| compound | symmetry | system | method | result |
|---|---|---|---|---|
| γ-MoC | P-6m2 | at 10 GPa | r2SCAN meta-GGA | N(E) within ~0.2 eV of EF 0.181 states/eV per atom; ⟨vF⟩ 6.079 10⁵ m/s |
| zinc-blende GeSn | - | (001)-plane biaxial strain: -3% | DFT (PBEsol) | N(E) within ~0.2 eV of EF 0.046 states/eV per atom; Hill-averaged shear modulus GH 30.97 GPa; Young's modulus (Voigt–Reuss–Hill average) 79.63 GPa; strain energy 15.41 meV atom⁻¹; average of the two in-plane principal stresses (tension taken as positive) -2.894 GPa; isotropic Poisson ratio (VRH) 0.286 |